amorphous InGaZnO4 generated with a cooling rate of 3 K/ps, O atom (of those within 4 Å) whose 1s level changes most at an O vacancy holding one H (charge +1) by HSE06 ΔSCF on r²SCAN geometries (remark: not checked against measurements; a learned potential made the glass; without the cell's charged background, about 0.2 eV higher per unit of positive charge; some sites include a lasting rearrangement of the glass) -> O 1s ⟨ΔEb⟩ over 21 sites (zero at the mean O binding energy of the film without defects) -0.07 eV, O 1s core-level binding energy shift relative to the O average in the defect-free film (minimum over 21 sites) -1.25 eV, Eb(O 1s, highest of 21 sites) − Eb(O 1s, defect-free film mean) 0.93 eV, O 1s core-level binding energy shift relative to the O average in the defect-free film, averaged over the 3 sites bonded to 2 In and 1 Ga -0.25 eV, O 1s core-level binding energy shift relative to the O average in the defect-free film, averaged over the 3 sites bonded to 1 In and 2 Ga 0.53 eV